Simulation summary

Th3Si2 [P4/mbm] by DFT-r2SCAN -> formation energy -0.68 eV atom⁻¹ [lab value: formation enthalpy -279.6 kJ/mol (298 K)]